formula, case, method, remark, harmonic wavenumber [cm-1]
α-cristobalite SiO2(101) with a single-silanol density of 4.9 nm⁻², "band of the O-H stretch of weakly hydrogen-bonded OH bonded to Si (mixed with the O-H stretch of hydrogen-bonded OH bonded to Hf; one mode per cell) at the reacting site after the step O-HfBr3* + H2O → O-HfBr2(OH)* + HBr (earlier: HfBr4 binds at O-H and loses Br as HBr), slab model with a cell area of 1.6 nm²", rev-vdW-DF2, such values missed their lab check in r2SCAN+rVV10; the product may have lower forms, 3517
"NH2/NH-terminated β-Si3N4(0001) (6.0 NH2 nm⁻², 6.0 NH nm⁻²)", "band of the antisymmetric Si-N stretch of N bonded to Hf and two Si (one mode per cell) at the reacting site after the step N-H* + HfBr4 → N-HfBr3* + HBr, slab model with a cell area of 1.5 nm²", DFT-PBEsol, such values missed their lab check in r2SCAN+rVV10; the product may have lower forms, 1036